First-principles data

[DFT (r2SCAN)] aluminum contact on germanium, Al(001)/Ge(001), with arsenic replacing germanium at the interface, 1.55×10¹⁴ atoms/cm² (remark: an idealized interface; this method failed its lab check): ΔSBH for electrons (doped − undoped) = -0.02 eV